{"compound": "CuTaO3", "space_group": "Pnma, #62", "method": "r²SCAN + spin-orbit coupling", "SOC-induced valence-band spin splitting [meV]": 0.00, "valence-band spin-splitting constant [eV Å]": 0.00, "conduction-band spin splitting [meV]": 0.00, "coefficient α of the linear-in-k spin splitting in the conduction band [eV Å]": 0.00}